Ag<sub>8</sub>ZnGa<sub>2</sub> (C2/m) was studied in r2SCAN, where its elastic tensor component C<sub>11</sub> equals 136 GPa, its elastic tensor component C<sub>12</sub> equals 90.6 GPa, its elastic tensor component C<sub>13</sub> equals 67.5 GPa, its elastic tensor component C<sub>22</sub> equals 117 GPa, its elastic tensor component C<sub>23</sub> equals 93.8 GPa and its elastic tensor component C<sub>33</sub> equals 144 GPa.
Within r2SCAN, ordered Ba<sub>0.5</sub>Sr<sub>0.125</sub>Ca<sub>0.375</sub> (Pmn2<sub>1</sub>) is found to have a smallest calcium–calcium separation d<sub>min</sub> of 4.15 Å, a first-neighbor distance r(Ba–Ca) of 4.16 Å, a smallest barium–barium separation d<sub>min</sub> of 4.18 Å and a first-neighbor distance r(Sr–Ca) of 4.19 Å.